Simulation summary

| crystal | symmetry | system | method | remark | result |
|---|---|---|---|---|---|
| Zr2PtS2Se4 | P3m1 | - | revTPSS | - | calculated E_gap 0.16 eV |
| CdSiF₆ | R-3 | - | r2SCAN | without LO-TO splitting | highest phonon wavenumber at q = 0 (without LO–TO splitting) 710 1/cm |
| BaSrTe2 | R-3m | +3% uniaxial strain along [11-20] | PBEsol+D3 | without LO-TO splitting | highest phonon wavenumber at q = 0 (without LO–TO splitting) 138 1/cm |
| ordered Cd₀.₄Mg₀.₆S₀.₄Te₀.₆ | R3m | +1% biaxial strain in the (0001) plane | HSE06 | - | calculated E_gap 1.53 eV |
| RhCu₂Al₃ | P4/mmm | - | M06-SX | - | calculated E_gap 0.00 eV |
| A15 V3Au | Pm-3n | - | r2SCAN | - | ν (Hill average) 0.322; longitudinal sound velocity vl (polycrystalline) 5.602 km s⁻¹; transverse wave speed cT in a polycrystalline solid 2.868 km s⁻¹; elastic Debye temperature θD 394.9 K |
| CsCuSe | Cmcm | - | optPBE-vdW | - | ΔEf -0.80 eV atom⁻¹ |
| ordered MgZr₀.₅Ti₁.₅O₅ | Cm | - | rigid-ion Morse (force field) | - | incompressibility 163 GPa |
| Mg2Si | Fm-3m | +1% uniaxial strain along [111] | PET-OMat-S (machine-learned potential) | - | energy difference ΔE with respect to the unstrained lattice 0.717 meV atom⁻¹; uniaxial stress (tension positive) 1.062 GPa |
| 3R β-CuCNS | R3m | +2% uniaxial strain along [11-20], other dimensions held | r2SCAN | - | energy difference ΔE with respect to the unstrained lattice 1.201 meV atom⁻¹; uniaxial stress (tension positive) 1.116 GPa |
| Tl2In3Br3I2 | C2/m | - | HSE06 | - | calculated E_gap 1.81 eV |
| CsZn4BiAs2 | P4/mmm | +2% uniaxial strain along [001] | PBEsol | - | calculated E_gap 0.00 eV |
| 4H-Ge | P63/mmc | -2.4% uniaxial strain along [11-20] | r²SCAN+D3(BJ) | - | energy difference ΔE with respect to the unstrained lattice 6.225 meV atom⁻¹; uniaxial stress (tension positive) -3.714 GPa |
| ordered Cd₀.₈Hg₀.₂Te | R3m | +1.5% shear strain between [11-20] and [0001] | Stillinger-Weber (force field) | without LO-TO splitting | highest phonon wavenumber at q = 0 (without LO–TO splitting) 203 1/cm |
| Ag₂CdSnSSe₃ | Cm | - | HSE06 | - | calculated E_gap 0.85 eV |
| NbRhPtZn | F222 | - | SOGGA | - | electronic density of states near the Fermi level (within about 0.4 eV) 0.457 states/eV per atom |